Calculated properties

compound, space group, case, functional, remark, isotropic ²⁹Si hyperfine coupling a [MHz], axial ²⁹Si hyperfine coupling b (A∥ = a + 2b) [MHz]
3C-SiC, F-43m, "P on Si's site next to a vacancy of C, 3C polytype, charge +2, spin 1/2, about C3v symmetry, nucleus: Si with 4 C at 1.88 to 1.89 Å, 4.43 Å from the atom with the most spin, mean of 3 alike", r2SCAN on HSE06 geometries, the isotropic part lacks core polarization, -5.84, -0.46
Si-I, -, "F–Te defect pair (F_i–Te_Si), charge 0, spin 1/2, about C3v symmetry, nucleus: Si with 4 Si at 2.36 Å, 4.49 Å from the atom with the most spin, mean of 3 alike", HSE06 hybrid DFT, the cell is far too small for this state; sensitive to the k-mesh; the isotropic part lacks core polarization, -24.1, -0.03